Simulation summary

When Zr2TiSn in P4/mmm is calculated with r²SCAN, the Zr 4d electron count per atom (filled states) is 3.2, the occupied Zr 4d band center relative to the Fermi level is -1.64 eV, the Ti 3d electron count per atom (filled states) is 2.8, the occupied Ti 3d band center relative to the Fermi level is -1.21 eV, the Sn 5s electron count per atom (filled states) is 1.3 and the occupied Sn 5s band center relative to the Fermi level is -8.19 eV.

We ran r2SCAN+U on K3MnRe2O9 in P-3m1 and found that its DOS at the Fermi level is 0.16 per eV per atom.